DFT results

ScPtPdIn (F-43m), (110) face, 6.9 Å thick film / HSE06 / computed band gap 0.0 eV
SrI2 (Pbca), (010) face, 22.7 Å thick film / HSE06 / computed band gap 4.6 eV